Simulation summary

hybrid DFT (HSE06) run on Cd2OS (#122) finished: lattice parameter a = 5.493 Å, c lattice constant = 10.78 Å, crystallographic density D_x = 5.574 g/cm3, average distance from each atom to its closest neighbor = 2.293 Å, mean interatomic distance between cadmium and its 2 nearest neighbouring atoms = 2.212 Å
hybrid DFT (HSE06) run on Na3La3S3Te2Se (#8) finished: calculated bandgap = 2.59 eV
DFT (r2SCAN) run on TaNi2In (#225) finished: density of states within about 0.2 eV of the Fermi energy = 0.526 states/eV per atom, avg. Fermi velocity v_F = 3.924 10⁵ m/s
PET-OMAD-S (machine-learned potential) run on BiGaS3 (P21/m) finished: VRH shear modulus G = 10.05 GPa, E_VRH = 26.24 GPa, ν (Hill average) = 0.306, longitudinal acoustic velocity (polycrystalline average) = 2.697 km/s, shear sound speed (polycrystalline) = 1.426 km/s, Debye temperature (elastic) = 161.9 K